Calculated properties

According to r²SCAN on HSE06 geometries, the N$_{C}$–V$_{Si}$ center in 4H-carborundum (4H polytype, charge -2, spin 1/2, on the hexagonal site of C and the quasi-cubic site of Si, about C1 symmetry, nucleus: C with 3 Si at 1.83 to 1.84 Å, with the most spin) has a Voronoi spin population of the atom of 0.666 electrons.

At the PBEsol on HSE06 geometries level, the Al$_{Si}$–V$_{Si}$ center in elemental silicon (charge 0, spin 1/2, about C2h symmetry, nucleus: Si with 3 Si at 2.35 to 2.40 Å and 1 Al at 2.78 Å, 3.69 Å from the atom with the most spin, mean of 4 alike) (remark: sensitive to the k-mesh) shows a Voronoi spin population of the atom of 0.041 electrons.

At the HSE06 level, an As$_{Si}$ center in α-quartz silicon(IV) oxide (space group P3$_2$21, #154) (charge 0, spin 1/2, about C2 symmetry, nucleus: Si with 4 O at 1.61 to 1.62 Å, 3.09 Å from the atom with the most spin, mean of 2 alike) (remark: this charge is never the stable one) shows a Voronoi spin population of the atom of 0.004 electrons, a l = 1 component of the spin population in the atom's PAW sphere of 0.001 electrons and a d-projected spin magnetization within the atom's PAW sphere of 0.003 electrons.

At the r²SCAN on HSE06 geometries level, N on O's site next to N on O's site in monoclinic HfO2 (space group P21/c) (charge +1, spin 1/2, on the O site with 3 Hf at a mean 2.08 Å and the O site with 3 Hf at a mean 2.08 Å, about C1 symmetry, nucleus: Hf with 6 O at 2.04 to 2.26 Å and 1 N at 2.19 Å, 3.04 Å from the atom with the most spin) shows a Voronoi spin population of the atom of 0.037 electrons.

According to HSE06, a Cu$_{Si}$ center in zinc-blende SiGe (an ordered alloy, charge 0, spin 1/2, about Cs symmetry, nucleus: Si with 4 Ge at 2.40 Å, 6.07 Å from the atom with the most spin) (remark: not the lowest state that a search found; not HSE06's ground state; probably depends on the cell's size; a mean over unlike nuclei or directions; sensitive to the k-mesh) has a Voronoi spin population of the atom of 0.015 electrons, a s contribution to the site's PAW-sphere spin magnetisation of 0.001 electrons, a l = 1 component of the spin population in the atom's PAW sphere of 0.006 electrons and a d-projected spin magnetization within the atom's PAW sphere of 0.001 electrons.

At the PBEsol on HSE06 geometries level, the Ti$_{Si}$–H$_{i}$ center in β-trisilicon tetranitride (space group P6$_3$/m, #176) (charge 0, spin 1/2, about Cs symmetry, nucleus: Si with 4 N at 1.67 to 1.75 Å, 3.02 Å from the atom with the most spin, mean of 2 alike) shows a Voronoi spin population of the atom of 0.007 electrons.